Calculated properties

TmCuPb (P63mc, #186), conduction-band electrons; r2SCAN + SOC (remark: The undoped crystal's own electrons and holes change the coefficient by 10 μV/K or more up to 10²¹ per cm³ at 300 K, up to 10²¹ at 600 K and up to 10²¹ at 900 K, and the second set's often at heavier doping and lower temperature too. Those values hang on the overlap, and on giving electrons and holes the same relaxation time. r2SCAN can close a real gap. In the DFT code and without spin-orbit coupling, HSE06 gives these bands no gap); thermoelectric power (TEP) at 600 K with doping of 1e+18 per cubic centimetre -26 uV/K; thermoelectric power (TEP) at 600 K with doping of 1e+19 per cubic centimetre -26 uV/K; thermoelectric power (TEP) at 600 K with doping of 1e+20 per cubic centimetre -26 uV/K; thermoelectric power (TEP) at 600 K with doping of 1e+21 per cubic centimetre -26 uV/K
ε-bismuth oxide; DFT (r2SCAN); most intense Raman peak 280 1/cm; percent area of the most intense Raman band 28; scattering efficiency of the most intense Raman band 780 ×10⁻⁹ per cm per sr; Raman scattering efficiency integrated over the whole spectrum 2800 ×10⁻⁹ per cm per sr; average ion-clamped dielectric constant 5.13
Cu2HfSeS2 (C2/m, #12), conduction-band electrons; HSE06 + SOC; thermoelectric power (TEP) at 600 K with doping of 1e+18 per cubic centimetre -587 uV/K; thermoelectric power (TEP) at 600 K with doping of 1e+19 per cubic centimetre -390 uV/K; thermoelectric power (TEP) at 600 K with doping of 1e+20 per cubic centimetre -203 uV/K; thermoelectric power (TEP) at 600 K with doping of 1e+21 per cubic centimetre -45 uV/K
BaLaAgTe3 (Cmcm, #63), at T = 300 K; r2SCAN+rVV10; frequency at which the normalised accumulated lattice thermal conductivity for 100 nm crystallites reaches 50% 37 1/cm; frequency at which the normalised accumulated lattice thermal conductivity for 100 nm crystallites reaches 90% 96 1/cm